crystal & system & method & remark & energy of the heaped or upright form relative to the flat-lying form [eV] \\
\hline
Pd_3/1T-SnS$_2$ (monolayer) & adsorbed without reacting with the surface & r2SCAN+rVV10 & this method missed its lab check; rests on an intact structure that is metastable against reacting with the surface & 2.92 \\